Computed values

Crystal; Space group; Case; Theory; Remark; Net spin moment of the cell [μB]; Largest spin moment on one atom [μB]
Zn3S2Se; Cm; P substituting for Se (site 2 of 2), 1 in 6; LDA; doubtful; 0.000; 0.000
ScAlN2; R3m; neutral aluminum self-interstitial (Al(i)), 28-atom host supercell; SCAN; -; 0.925; 0.203